Calculated properties

r2SCAN+rVV10 predicts that a free-standing (101) slab of tetragonal (P42/nmc) Hf0.5Zr0.5O2 with 6 cation layers (indexed on a 3.6 × 3.6 × 5.2 Å cell, Hf and Zr in alternate planes, bare, 2 Sc for Hf and 1 O vacancy per 45 Å² cell, dopants in the second cation layer) (remark: this method missed its lab check; the doped film is only metastable; the doped film is only metastable with the dopants in the middle; includes a rearrangement of a face with the dopants in the middle) has a segregation energy relative to the film centre, negative if favourable of -0.505 eV per Sc.